{"formula": "lithium molybdate", "sg": "P6_3", "lab value": "Li2MoO4 (R-3): density 3.03 g/cm³ (single crystal)", "xc": "GGA-PBE", "mass density [g/cm³]": 2.28, "decomposition energy (negative if stable) [meV per atom]": 32, "atomization energy per atom [eV atom⁻¹]": 5.32}
{"formula": "V2OF2", "sg": "P-3m1", "xc": "r2SCAN+U", "maximum on-site magnetic moment [μB]": 2.20, "saturation magnetisation μ_0M_s [T]": 0.00, "ferromagnetic stabilization energy relative to the lowest competing magnetic order [meV per magnetic atom]": -186}
{"formula": "Pb3HgS4", "sg": "Amm2", "xc": "r²SCAN", "ΔHf [eV atom⁻¹]": -0.54}
{"formula": "K3CuC4", "sg": "P63/mmc", "xc": "r²SCAN", "magnetic moment per atom [μB per atom]": 0.00}
{"formula": "Ba2TiSi2O8", "sg": "P4bm", "xc": "evGW0", "calculated band gap [eV]": 7.37}
{"formula": "SrNiTeO6", "sg": "R3", "xc": "r2SCAN+U", "ΔHf [eV atom⁻¹]": -1.61}
{"formula": "Cu2Si2S5", "sg": "P1", "xc": "HSEsol", "magnetic moment per atom [μB per atom]": 0.00}
{"formula": "La5Ge3", "sg": "C2/m", "case": "without spin polarization", "xc": "r2SCAN+rVV10", "mass density [g/cm³]": 6.35, "atomization energy per atom [eV atom⁻¹]": 4.99, "density of states at the Fermi level [per eV per atom]": 1.071}
{"formula": "fluorite-type LuH2", "sg": "Fm-3m", "xc": "GGA-PBE", "magnetic moment per atom [μB per atom]": 0.00}
{"formula": "A-site-ordered perovskite CaCu3Mn4O12", "xc": "r²SCAN", "mass density [g/cm³]": 5.76, "atomization energy per atom [eV atom⁻¹]": 4.85}
{"formula": "SrGdBi", "sg": "I4/mmm", "xc": "r2SCAN+rVV10", "maximum on-site magnetic moment [μB]": 7.66, "saturation magnetisation μ_0M_s [T]": 0.93, "absolute DOS spin polarization at EF [%]": 39, "ferromagnetic stabilization energy relative to the lowest competing magnetic order [meV per magnetic atom]": 8}
{"formula": "AgBiFe2O5", "sg": "P4/mmm", "xc": "r2SCAN+rVV10", "ΔHf [eV atom⁻¹]": -1.28}
{"formula": "ZrBeSi", "sg": "P-6m2", "xc": "GGA-PBE", "volume per atom [Å³/atom]": 14.6}
{"formula": "CaNiIr4", "sg": "P-6m2", "xc": "r²SCAN", "volume per atom [Å³/atom]": 16.6}
{"formula": "NiIn2Sn", "sg": "Cmcm", "xc": "r²SCAN", "ΔHf [eV atom⁻¹]": -0.08}
{"formula": "FePdF6", "sg": "C2/c", "xc": "r2SCAN+U", "magnetic moment per atom [μB per atom]": 0.00}